First-principles data

Formula & Symmetry & Theory & Result \\
\hline
Y2Ir2Zn & Immm & r2SCAN meta-GGA & E$_{form}$ -0.84 eV per atom \\
Sc8CoZn3 & P63mc & r2SCAN meta-GGA & ρλ along the worst axis 48.3 ×10⁻¹⁶ Ω m² \\